With r²SCAN+rVV10, we obtain for a gain peak (mostly the bend of OH bonded to Hf and Si) in the infrared difference spectrum (after less before, reacting groups only, field normal to the surface, 20 cm-1 line width) of the step O-HfI3* + H2S → O-HfI2(SH)* + HI (earlier: HfI4 binds at O-H and loses I as HI) on (101) surface of α-cristobalite SiO2 with 4.9 Q³ silanols/nm² (slab model with a cell area of 1.6 nm²) (remark: not checked against measurements; the product may have lower forms) an integrated absorption intensity A gained per cell, as for one IR line of equal height of 170 km/mol.